Simulation summary

In6Ga2Te3Se3S2 (Cm) was studied in rev-vdW-DF2, where its cell volume per atom equals 30.2 Å³/atom.
A (010) slab of Ta5W (Cmmm) (film thickness 6.9 Å) was studied in r²SCAN+SOC, where its DOS near E_F (about ±0.2 eV) equals 1.208 states/eV per atom.